At the PBEsol level, TaNbN (Cm) (+0.75% biaxial strain parallel to (001)) shows a theoretical E$_{gap}$ of 0.00 eV.